Relaxed structures from a DFT study of SiH3SiH2 adsorbed on Si-terminated NbSi2(10-12) precovered with 6.5 Br per nm²

They can include metastable forms and reference structures, such as a clean host or a free molecule. Learned potentials proposed many of the starting structures, and made any amorphous part.

A slab (Br10H5Nb27Si62), relaxed in rev-vdW-DF2 with the first 45 atoms held:
104
Lattice="14.3393 0 0 -4.658 10.7008 0 0 0 25" pbc="T T F"
Si 10.837 1.617 6
Si 6.56 2.243 6.037
Si -0.275 5.184 6
Si 9.787 5.81 6.037
Si 2.952 8.751 6
Si -1.325 9.377 6.037
Si 13.782 0.504 6.487
Si 2.67 4.071 6.487
Si 5.897 7.638 6.487
Nb 8.364 0.541 6.881
Si 4.105 1.081 6.863
Nb 11.592 4.108 6.881
Si 7.332 4.648 6.863
Nb 0.479 7.674 6.881
Si 10.559 8.215 6.863
Nb 0.284 2.986 7.313
Nb 3.511 6.553 7.313
Nb 6.738 10.12 7.313
Nb 1.702 0.082 7.744
Nb 4.929 3.648 7.744
Nb 8.156 7.215 7.744
Si 9.119 3.031 7.763
Si -1.993 6.598 7.763
Si 1.234 10.165 7.763
Si 12.238 1.901 8.138
Si 1.126 5.468 8.138
Si 4.353 9.035 8.138
Si 6.803 2.023 8.588
Si 2.526 2.649 8.626
Si 10.03 5.59 8.588
Si 5.753 6.216 8.626
Si -1.082 9.157 8.588
Si 8.981 9.783 8.626
Si 9.748 0.911 9.076
Si -1.364 4.478 9.076
Si 1.863 8.045 9.076
Nb 4.331 0.947 9.47
Si 0.071 1.487 9.451
Nb 7.558 4.514 9.47
Si 3.298 5.054 9.451
Nb 10.785 8.081 9.47
Si 6.525 8.621 9.451
Nb 10.589 3.393 9.901
Nb -0.523 6.96 9.901
Nb 2.704 10.526 9.901
Nb 12.006 0.498 10.292
Si 5.088 3.447 10.335
Nb 0.89 4.056 10.325
Si 8.287 6.989 10.321
Nb 4.125 7.63 10.344
Si -2.787 10.593 10.327
Si 8.213 2.28 10.724
Si 11.431 5.853 10.695
Si 0.291 9.427 10.691
Si 2.789 2.446 11.116
Si 12.845 3.06 11.14
Si 4.972 10.236 11.125
Si 1.728 6.616 11.214
Si 9.148 9.542 11.183
Si 5.906 6.003 11.325
Si -2.131 8.408 11.695
Si 5.733 1.308 11.757
Si 8.919 4.875 11.754
Nb 3.489 4.917 11.999
Nb 6.8 8.551 11.959
Si 2.396 8.979 12.039
Si 10.457 1.865 12.147
Nb 0.32 1.393 12.204
Si -0.705 5.389 12.16
Nb 9.786 7.346 12.385
Nb 3.315 0.231 12.468
Nb 6.548 3.726 12.461
Nb 11.177 4.372 12.828
Nb 0.065 7.927 12.83
Si 12.297 0.362 12.885
Nb 8.039 0.716 12.862
Si 1.138 3.86 12.955
Si 4.496 8.454 12.981
Si -3.658 9.775 13.037
Si 4.143 2.732 13.213
Si 7.453 6.314 13.255
Si 8.839 3.092 13.51
Si -2.268 6.681 13.491
Si 0.947 10.229 13.551
Si 13.001 2.819 13.762
Si 1.379 5.987 13.945
Si 5.612 10.386 13.945
H 0.511 1.098 14.051
Si 2.093 1.771 14.211
H 2.747 0.121 14.28
Br 3.948 6.416 14.316
Br 9.679 8.753 14.878
Br 5.614 3.349 15.064
Br 6.956 0.153 15.349
Br 9.996 4.005 15.315
Br -1.245 7.767 15.294
Br 7.235 6.421 15.544
Br 13.202 2.365 16.019
Br 1.282 5.394 16.179
Br 5.949 10.067 16.163
Si 2.221 1.511 16.558
H 3.672 1.198 16.753
H 1.418 0.308 16.924
H 1.835 2.69 17.371

A slab (Br10H5Nb27Si62), relaxed in rev-vdW-DF2 with the first 45 atoms held:
104
Lattice="14.3393 0 0 -4.658 10.7008 0 0 0 25" pbc="T T F"
Si 10.837 1.617 6
Si 6.56 2.243 6.037
Si -0.275 5.184 6
Si 9.787 5.81 6.037
Si 2.952 8.751 6
Si -1.325 9.377 6.037
Si 13.782 0.504 6.487
Si 2.67 4.071 6.487
Si 5.897 7.638 6.487
Nb 8.364 0.541 6.881
Si 4.105 1.081 6.863
Nb 11.592 4.108 6.881
Si 7.332 4.648 6.863
Nb 0.479 7.674 6.881
Si 10.559 8.215 6.863
Nb 0.284 2.986 7.313
Nb 3.511 6.553 7.313
Nb 6.738 10.12 7.313
Nb 1.702 0.082 7.744
Nb 4.929 3.648 7.744
Nb 8.156 7.215 7.744
Si 9.119 3.031 7.763
Si -1.993 6.598 7.763
Si 1.234 10.165 7.763
Si 12.238 1.901 8.138
Si 1.126 5.468 8.138
Si 4.353 9.035 8.138
Si 6.803 2.023 8.588
Si 2.526 2.649 8.626
Si 10.03 5.59 8.588
Si 5.753 6.216 8.626
Si -1.082 9.157 8.588
Si 8.981 9.783 8.626
Si 9.748 0.911 9.076
Si -1.364 4.478 9.076
Si 1.863 8.045 9.076
Nb 4.331 0.947 9.47
Si 0.071 1.487 9.451
Nb 7.558 4.514 9.47
Si 3.298 5.054 9.451
Nb 10.785 8.081 9.47
Si 6.525 8.621 9.451
Nb 10.589 3.393 9.901
Nb -0.523 6.96 9.901
Nb 2.704 10.526 9.901
Nb 11.998 0.485 10.267
Si 5.058 3.43 10.338
Si 8.318 6.993 10.316
Nb 4.127 7.638 10.294
Si -2.81 10.587 10.338
Nb 0.9 4.081 10.38
Si 8.202 2.295 10.703
Si 11.413 5.866 10.689
Si 0.346 9.408 10.714
Si 1.744 6.671 11.126
Si 4.941 10.193 11.133
Si 12.859 3.054 11.159
Si 5.939 5.974 11.184
Si 9.138 9.535 11.206
Si 2.708 2.466 11.267
Si 8.945 4.872 11.74
Si -2.124 8.43 11.734
Si 5.704 1.333 11.767
Nb 3.545 5.002 11.964
Nb 6.723 8.526 11.982
Nb 0.226 1.313 12.11
Si 10.417 1.843 12.14
Si -0.755 5.42 12.058
Si 2.572 9.011 12.132
Nb 6.574 3.791 12.413
Nb 9.801 7.312 12.421
Nb 3.322 0.209 12.463
Nb 7.978 0.801 12.835
Nb 11.197 4.36 12.82
Si 12.161 0.247 12.867
Si 4.464 7.547 12.873
Nb 0.172 7.895 12.86
Si 7.419 6.333 13.085
Si -3.743 9.736 13.138
Si 4.22 2.839 13.248
Si 1.302 5.106 13.244
Si 8.868 3.111 13.5
Si -2.223 6.656 13.498
Si 0.954 10.26 13.522
H 0.067 2.414 13.651
Si 5.278 9.995 13.745
Si 12.7 2.462 13.795
Si 2.465 7.087 14.02
H 3.229 0.321 14.329
Si 1.687 0.986 14.318
Br 6.487 5.178 14.895
Br 9.575 8.425 14.936
Br 6.813 0.408 15.333
Br 9.966 4.127 15.304
Br 0.617 4.353 15.324
Br -1.091 7.631 15.305
Br 4.007 2.877 15.573
Br 5.717 9.457 15.924
Br 12.657 1.725 15.987
Br 2.881 7.053 16.235
Si 1.56 0.719 16.67
H 2.896 0.141 17.012
H -4.16 10.452 17.055
H 1.368 2.026 17.349

A slab (Br10H5Nb27Si62), relaxed in rev-vdW-DF2 with the first 45 atoms held:
104
Lattice="14.3393 0 0 -4.658 10.7008 0 0 0 25" pbc="T T F"
Si 10.837 1.617 6
Si 6.56 2.243 6.037
Si -0.275 5.184 6
Si 9.787 5.81 6.037
Si 2.952 8.751 6
Si -1.325 9.377 6.037
Si 13.782 0.504 6.487
Si 2.67 4.071 6.487
Si 5.897 7.638 6.487
Nb 8.364 0.541 6.881
Si 4.105 1.081 6.863
Nb 11.592 4.108 6.881
Si 7.332 4.648 6.863
Nb 0.479 7.674 6.881
Si 10.559 8.215 6.863
Nb 0.284 2.986 7.313
Nb 3.511 6.553 7.313
Nb 6.738 10.12 7.313
Nb 1.702 0.082 7.744
Nb 4.929 3.648 7.744
Nb 8.156 7.215 7.744
Si 9.119 3.031 7.763
Si -1.993 6.598 7.763
Si 1.234 10.165 7.763
Si 12.238 1.901 8.138
Si 1.126 5.468 8.138
Si 4.353 9.035 8.138
Si 6.803 2.023 8.588
Si 2.526 2.649 8.626
Si 10.03 5.59 8.588
Si 5.753 6.216 8.626
Si -1.082 9.157 8.588
Si 8.981 9.783 8.626
Si 9.748 0.911 9.076
Si -1.364 4.478 9.076
Si 1.863 8.045 9.076
Nb 4.331 0.947 9.47
Si 0.071 1.487 9.451
Nb 7.558 4.514 9.47
Si 3.298 5.054 9.451
Nb 10.785 8.081 9.47
Si 6.525 8.621 9.451
Nb 10.589 3.393 9.901
Nb -0.523 6.96 9.901
Nb 2.704 10.526 9.901
Nb 12.001 0.492 10.277
Si 5.063 3.43 10.309
Nb 0.898 4.084 10.348
Si 8.314 7 10.322
Nb 4.131 7.624 10.306
Si -2.795 10.584 10.345
Si 8.214 2.293 10.687
Si 11.383 5.865 10.681
Si 0.329 9.4 10.711
Si 1.77 6.648 11.105
Si 4.957 10.193 11.132
Si 2.657 2.411 11.241
Si 12.844 3.069 11.203
Si 5.979 6.017 11.249
Si 9.153 9.555 11.212
Si 5.745 1.281 11.699
Si 8.938 4.888 11.724
Si -2.173 8.433 11.777
Nb 0.235 1.374 12.04
Si -0.829 5.402 12.012
Nb 6.747 8.527 11.987
Nb 3.635 4.991 12.105
Si 2.56 9.018 12.087
Si 10.422 1.828 12.177
Nb 6.569 3.74 12.374
Nb 9.786 7.348 12.41
Nb 3.348 0.134 12.495
Nb 7.989 0.796 12.809
Nb 11.156 4.372 12.828
Nb 0.148 7.857 12.85
Si 12.219 0.206 12.875
Si 4.43 7.638 12.901
Si 1.264 4.923 13.001
Si 4.175 2.529 13.086
Si -3.706 9.892 13.129
Si 7.448 6.316 13.242
Si 8.811 3.13 13.493
Si -2.249 6.644 13.509
Si 1.003 10.212 13.501
Si 12.516 2.396 13.83
Si 5.274 10.022 13.759
H 4.349 5.406 13.945
Si 2.356 6.954 13.905
Br 0.83 2.902 14.329
H 6.427 4.089 14.275
Si 4.852 4.034 14.571
Br 9.733 8.654 14.905
Br 2.964 0.295 15.183
Br 6.785 0.462 15.305
Br 9.878 4.146 15.297
Br -1.001 7.425 15.318
Br 7.03 6.426 15.524
Br 12.459 1.695 16.031
Br 5.457 9.607 15.993
Br 2.653 6.659 16.154
Si 4.623 3.811 16.898
H 5.572 2.708 17.23
H 3.22 3.389 17.162
H 4.986 5.048 17.637

A slab (Br10H5Nb27Si62), relaxed in rev-vdW-DF2 with the first 45 atoms held:
104
Lattice="14.3393 0 0 -4.658 10.7008 0 0 0 25" pbc="T T F"
Si 10.837 1.617 6
Si 6.56 2.243 6.037
Si -0.275 5.184 6
Si 9.787 5.81 6.037
Si 2.952 8.751 6
Si -1.325 9.377 6.037
Si 13.782 0.504 6.487
Si 2.67 4.071 6.487
Si 5.897 7.638 6.487
Nb 8.364 0.541 6.881
Si 4.105 1.081 6.863
Nb 11.592 4.108 6.881
Si 7.332 4.648 6.863
Nb 0.479 7.674 6.881
Si 10.559 8.215 6.863
Nb 0.284 2.986 7.313
Nb 3.511 6.553 7.313
Nb 6.738 10.12 7.313
Nb 1.702 0.082 7.744
Nb 4.929 3.648 7.744
Nb 8.156 7.215 7.744
Si 9.119 3.031 7.763
Si -1.993 6.598 7.763
Si 1.234 10.165 7.763
Si 12.238 1.901 8.138
Si 1.126 5.468 8.138
Si 4.353 9.035 8.138
Si 6.803 2.023 8.588
Si 2.526 2.649 8.626
Si 10.03 5.59 8.588
Si 5.753 6.216 8.626
Si -1.082 9.157 8.588
Si 8.981 9.783 8.626
Si 9.748 0.911 9.076
Si -1.364 4.478 9.076
Si 1.863 8.045 9.076
Nb 4.331 0.947 9.47
Si 0.071 1.487 9.451
Nb 7.558 4.514 9.47
Si 3.298 5.054 9.451
Nb 10.785 8.081 9.47
Si 6.525 8.621 9.451
Nb 10.589 3.393 9.901
Nb -0.523 6.96 9.901
Nb 2.704 10.526 9.901
Nb 12 0.494 10.276
Si 5.099 3.448 10.283
Nb 0.887 4.095 10.336
Si 8.312 6.999 10.321
Nb 4.129 7.627 10.309
Si -2.795 10.566 10.35
Si 8.221 2.292 10.693
Si 11.389 5.867 10.679
Si 0.337 9.393 10.713
Si 1.764 6.667 11.109
Si 4.952 10.197 11.142
Si 2.565 2.367 11.187
Si 12.842 3.079 11.202
Si 5.982 6.029 11.236
Si 9.147 9.552 11.211
Si 5.811 1.188 11.716
Si 8.942 4.903 11.708
Si -2.161 8.435 11.782
Nb 0.218 1.373 12.043
Nb 3.613 5.006 12.035
Si -0.826 5.413 12.022
Nb 6.743 8.518 11.992
Si 10.427 1.845 12.191
Si 2.55 9.039 12.151
Nb 6.545 3.766 12.356
Nb 9.79 7.352 12.408
Nb 3.363 0.142 12.505
Si 4.227 2.575 12.837
Nb 11.156 4.383 12.829
Si 12.214 0.192 12.868
Nb 8.029 0.83 12.86
Si 4.414 7.588 12.904
Nb 0.157 7.872 12.852
Si 1.263 4.865 12.968
Si -3.711 9.896 13.126
Si 7.443 6.287 13.258
Si 8.799 3.186 13.488
Si -2.239 6.651 13.52
Si 1.005 10.226 13.643
Si 5.241 9.94 13.739
Si 12.499 2.38 13.81
Si 2.356 6.851 13.906
Br 0.849 2.908 14.332
Br 4.823 4.21 14.496
H 8.088 1.017 14.863
Br 9.731 8.657 14.901
Br 2.964 0.34 15.174
Br 9.911 4.131 15.301
Br -1 7.449 15.329
Si 6.643 0.636 15.418
Br 7.118 6.358 15.545
H 5.987 1.959 15.635
Br 12.45 1.656 16.006
Br 5.446 9.513 15.979
Br 2.621 6.368 16.124
H 2.628 8.942 17.509
Si 2.338 10.396 17.538
H 8.076 0.453 18.234
H 1.039 10.641 18.236

A slab (Br10H5Nb27Si62), relaxed in rev-vdW-DF2 with the first 45 atoms held:
104
Lattice="14.3393 0 0 -4.658 10.7008 0 0 0 25" pbc="T T F"
Si 10.837 1.617 6
Si 6.56 2.243 6.037
Si -0.275 5.184 6
Si 9.787 5.81 6.037
Si 2.952 8.751 6
Si -1.325 9.377 6.037
Si 13.782 0.504 6.487
Si 2.67 4.071 6.487
Si 5.897 7.638 6.487
Nb 8.364 0.541 6.881
Si 4.105 1.081 6.863
Nb 11.592 4.108 6.881
Si 7.332 4.648 6.863
Nb 0.479 7.674 6.881
Si 10.559 8.215 6.863
Nb 0.284 2.986 7.313
Nb 3.511 6.553 7.313
Nb 6.738 10.12 7.313
Nb 1.702 0.082 7.744
Nb 4.929 3.648 7.744
Nb 8.156 7.215 7.744
Si 9.119 3.031 7.763
Si -1.993 6.598 7.763
Si 1.234 10.165 7.763
Si 12.238 1.901 8.138
Si 1.126 5.468 8.138
Si 4.353 9.035 8.138
Si 6.803 2.023 8.588
Si 2.526 2.649 8.626
Si 10.03 5.59 8.588
Si 5.753 6.216 8.626
Si -1.082 9.157 8.588
Si 8.981 9.783 8.626
Si 9.748 0.911 9.076
Si -1.364 4.478 9.076
Si 1.863 8.045 9.076
Nb 4.331 0.947 9.47
Si 0.071 1.487 9.451
Nb 7.558 4.514 9.47
Si 3.298 5.054 9.451
Nb 10.785 8.081 9.47
Si 6.525 8.621 9.451
Nb 10.589 3.393 9.901
Nb -0.523 6.96 9.901
Nb 2.704 10.526 9.901
Nb 11.998 0.501 10.285
Si 5.107 3.422 10.317
Nb 0.892 4.07 10.334
Si 8.31 7.005 10.317
Nb 4.124 7.623 10.282
Si -2.789 10.602 10.334
Si 8.222 2.28 10.7
Si 11.448 5.847 10.712
Si 0.355 9.444 10.72
Si 2.742 2.436 11.108
Si 1.724 6.635 11.145
Si 4.946 10.185 11.141
Si 12.85 3.106 11.2
Si 9.106 9.553 11.216
Si 5.918 5.983 11.293
Si 8.977 4.934 11.708
Si -2.094 8.445 11.676
Si 5.745 1.297 11.761
Nb 3.53 4.961 11.978
Nb 6.729 8.498 11.992
Nb 0.303 1.4 12.151
Si 10.441 1.864 12.188
Si -0.639 5.385 12.242
Si 2.555 9.019 12.267
Nb 6.591 3.741 12.403
Nb 9.814 7.37 12.373
Nb 3.325 0.251 12.477
Nb 8.031 0.849 12.839
Nb 0.137 7.972 12.813
Si 12.149 0.165 12.889
Nb 11.2 4.423 12.945
Si 4.351 7.386 12.892
Si 1.255 3.985 12.983
Si -3.653 9.796 13.022
Si 4.173 2.724 13.142
Si 7.479 6.268 13.236
Si -2.189 6.756 13.464
Si 8.905 3.188 13.554
Si 2.041 6.385 13.732
Si 5.035 9.694 13.7
Si 1.007 10.309 13.718
Si 12.682 2.363 13.753
H 0.452 1.174 14.027
Si 2.026 1.807 14.164
H 2.749 0.193 14.304
Br 9.784 8.725 14.89
Br 5.553 3.346 14.964
Br -1.07 7.638 15.291
Br 8.657 1.855 15.458
Br 10.939 4.75 15.531
Br 7.403 6.183 15.513
Br 2.489 6.01 15.949
Br 5.338 9.286 15.92
Br 12.822 1.78 15.98
Br 1.13 10.397 16.003
Si 2.015 2.023 16.521
H 3.445 2.188 16.91
H 1.209 3.194 16.951
H 1.487 0.745 17.08

A slab (Br10H5Nb27Si62), relaxed in rev-vdW-DF2 with the first 45 atoms held:
104
Lattice="14.3393 0 0 -4.658 10.7008 0 0 0 25" pbc="T T F"
Si 10.837 1.617 6
Si 6.56 2.243 6.037
Si -0.275 5.184 6
Si 9.787 5.81 6.037
Si 2.952 8.751 6
Si -1.325 9.377 6.037
Si 13.782 0.504 6.487
Si 2.67 4.071 6.487
Si 5.897 7.638 6.487
Nb 8.364 0.541 6.881
Si 4.105 1.081 6.863
Nb 11.592 4.108 6.881
Si 7.332 4.648 6.863
Nb 0.479 7.674 6.881
Si 10.559 8.215 6.863
Nb 0.284 2.986 7.313
Nb 3.511 6.553 7.313
Nb 6.738 10.12 7.313
Nb 1.702 0.082 7.744
Nb 4.929 3.648 7.744
Nb 8.156 7.215 7.744
Si 9.119 3.031 7.763
Si -1.993 6.598 7.763
Si 1.234 10.165 7.763
Si 12.238 1.901 8.138
Si 1.126 5.468 8.138
Si 4.353 9.035 8.138
Si 6.803 2.023 8.588
Si 2.526 2.649 8.626
Si 10.03 5.59 8.588
Si 5.753 6.216 8.626
Si -1.082 9.157 8.588
Si 8.981 9.783 8.626
Si 9.748 0.911 9.076
Si -1.364 4.478 9.076
Si 1.863 8.045 9.076
Nb 4.331 0.947 9.47
Si 0.071 1.487 9.451
Nb 7.558 4.514 9.47
Si 3.298 5.054 9.451
Nb 10.785 8.081 9.47
Si 6.525 8.621 9.451
Nb 10.589 3.393 9.901
Nb -0.523 6.96 9.901
Nb 2.704 10.526 9.901
Si 5.093 3.427 10.316
Nb 0.891 4.066 10.333
Si 8.304 7.032 10.324
Nb 4.129 7.638 10.305
Si -2.802 10.587 10.342
Nb 12.011 0.495 10.358
Si 8.212 2.277 10.706
Si 11.386 5.871 10.684
Si 0.338 9.429 10.717
Si 1.752 6.678 11.126
Si 2.725 2.43 11.228
Si 5.981 5.977 11.175
Si 4.971 10.211 11.2
Si 12.847 3.078 11.266
Si 9.182 9.574 11.276
Si 8.908 4.904 11.626
Si -2.139 8.506 11.728
Si 5.754 1.302 11.801
Nb 0.357 1.379 11.956
Nb 3.567 4.992 11.955
Si -0.814 5.429 12.02
Nb 6.717 8.49 12.035
Si 10.342 1.847 12.105
Si 2.547 9.001 12.135
Nb 3.406 0.196 12.418
Nb 6.6 3.779 12.469
Nb 9.803 7.295 12.478
Nb 0.159 7.898 12.839
Nb 8.032 0.846 12.881
Nb 11.124 4.514 12.923
Si 1.25 4.766 12.927
Si 4.42 7.318 12.894
Si 12.447 0.852 12.988
Si 4.264 2.808 13.084
Si 7.334 6.34 13.216
Si -3.65 9.91 13.279
Si -2.185 6.779 13.461
Si 8.932 3.238 13.647
Si 1.07 10.199 13.702
Si 4.618 9.474 13.846
Si 2.3 6.703 13.936
Si 12.296 2.771 14.324
H 6.026 3.528 14.252
Br 0.526 2.889 14.378
H 9.737 7.451 14.363
Br 7.337 9.721 14.419
Si 9.557 5.748 14.63
H 11.17 4.905 14.733
Si 7.279 4.683 14.802
Br 3.539 1.6 14.916
Br -1.033 7.468 15.328
Br 8.556 1.699 15.487
Br -3.741 9.964 15.601
Br 1.253 10.082 16.002
Br 2.532 5.902 16.064
H 9.749 6.005 16.098
Br 4.637 8.851 16.076
H 6.783 4.692 16.206
Br 12.123 2.307 16.534

A slab (Br10Nb27Si60), relaxed in rev-vdW-DF2 with the first 45 atoms held:
97
Lattice="14.3393 0 0 -4.658 10.7008 0 0 0 25" pbc="T T F"
Si 10.837 1.617 6
Si 6.56 2.243 6.037
Si -0.275 5.184 6
Si 9.787 5.81 6.037
Si 2.952 8.751 6
Si -1.325 9.377 6.037
Si 13.782 0.504 6.487
Si 2.67 4.071 6.487
Si 5.897 7.638 6.487
Nb 8.364 0.541 6.881
Si 4.105 1.081 6.863
Nb 11.592 4.108 6.881
Si 7.332 4.648 6.863
Nb 0.479 7.674 6.881
Si 10.559 8.215 6.863
Nb 0.284 2.986 7.313
Nb 3.511 6.553 7.313
Nb 6.738 10.12 7.313
Nb 1.702 0.082 7.744
Nb 4.929 3.648 7.744
Nb 8.156 7.215 7.744
Si 9.119 3.031 7.763
Si -1.993 6.598 7.763
Si 1.234 10.165 7.763
Si 12.238 1.901 8.138
Si 1.126 5.468 8.138
Si 4.353 9.035 8.138
Si 6.803 2.023 8.588
Si 2.526 2.649 8.626
Si 10.03 5.59 8.588
Si 5.753 6.216 8.626
Si -1.082 9.157 8.588
Si 8.981 9.783 8.626
Si 9.748 0.911 9.076
Si -1.364 4.478 9.076
Si 1.863 8.045 9.076
Nb 4.331 0.947 9.47
Si 0.071 1.487 9.451
Nb 7.558 4.514 9.47
Si 3.298 5.054 9.451
Nb 10.785 8.081 9.47
Si 6.525 8.621 9.451
Nb 10.589 3.393 9.901
Nb -0.523 6.96 9.901
Nb 2.704 10.526 9.901
Nb 12.013 0.494 10.289
Si 5.087 3.449 10.34
Nb 0.876 4.062 10.269
Si 8.3 6.995 10.326
Nb 4.128 7.641 10.344
Si -2.797 10.569 10.312
Si 8.219 2.279 10.724
Si 11.428 5.861 10.703
Si 0.279 9.438 10.69
Si 12.838 3.06 11.138
Si 4.979 10.244 11.124
Si 2.703 2.436 11.169
Si 1.743 6.624 11.204
Si 9.194 9.563 11.218
Si 5.897 5.997 11.332
Si 5.737 1.331 11.752
Si 8.932 4.884 11.777
Si -2.185 8.467 11.757
Nb 0.293 1.392 12.001
Nb 3.471 4.904 12.029
Nb 6.81 8.556 11.958
Si 2.391 8.985 12.04
Si 10.458 1.867 12.139
Si -0.685 5.399 12.158
Nb 3.353 0.233 12.395
Nb 9.79 7.355 12.41
Nb 6.551 3.727 12.461
Nb 11.21 4.359 12.837
Nb 0.054 7.944 12.824
Si 12.332 0.39 12.872
Nb 8.05 0.711 12.865
Si 1.104 3.774 12.871
Si 4.501 8.464 12.981
Si -3.653 9.922 13.138
Si 4.127 2.664 13.216
Si 7.445 6.324 13.258
Si 8.856 3.086 13.523
Si -2.266 6.681 13.493
Si 0.948 10.261 13.543
Si -1.207 2.812 13.753
Si 1.421 5.963 13.831
Si 5.632 10.394 13.935
Br 3.964 6.439 14.332
Br 9.655 8.724 14.877
Br 5.605 3.36 15.038
Br 10.064 3.939 15.332
Br -1.213 7.737 15.3
Br 6.976 0.162 15.35
Br 7.256 6.382 15.551
Br -0.883 2.137 15.916
Br 1.262 5.196 16.011
Br 5.96 10.054 16.148
